compound & symmetry & case & theory & formation energy [eV] \\
\hline
ZrTiN2 & P-3m1 & neutral V_Zr (site 1 of 2), 48-site supercell, all Δμ = 0 relative to the elemental phases & MACE-MPA-0 (machine-learned potential) & 3.0 \\